{"formula": "clean (100) facet of the cubic polymorph of TaN (distorted structure)", "case": "W atom (bonded to 6 C) of intact adsorbed W(CO)6, adsorbed at a surface density of 0.65 × 10¹⁴ per cm²", "xc": "RPBE ΔSCF on r2SCAN+rVV10 geometries", "remark": "its lab check passed, but had no case like this; the thin slab distorts; the surface is metastable, as it has a lower form; a lower magnetic state wasn't used; the slab is probably too thin, so it may be 0.4 eV off; its calibration, in a metal, may not carry over; less sure for a transition metal in a compound", "W 4f7/2 core-level binding energy relative to E_F (calibrated against one experimental peak) [eV]": 31.48}
{"formula": "W(001)/o-Hf0.5Zr0.5O2/W(001) capacitor with an excess of 6.0 O/nm²", "case": "W atom (bonded to 1 N at 1.93 Å, 1 O at 2.03 Å and 6 W at 2.57 to 3.47 Å; bonded to the added N; in the electrode's outer plane that the polarization points towards) at N on O's site (in the electrode's outer plane that the polarization points towards) in a stack", "xc": "r2SCAN ΔSCF", "remark": "atoms' shifts narrowly missed their lab check; one small model of the interface; the stack has a lower, rebuilt form; includes a wider rearrangement of the stack; atoms move off their sites", "Fermi-level-referenced W 4f7/2 binding energy (calibrated with one measured line) [eV]": 31.36, "ΔE_B(W 4f) relative to the electrode-interior average without the defect [eV]": 0.37}